Calculated properties

tetragonal Pt$_9$Ti$_2$Sc (space group P4/mmm) by DFT-r2SCAN => cell length a 3.942 Å, length of lattice vector c 11.84 Å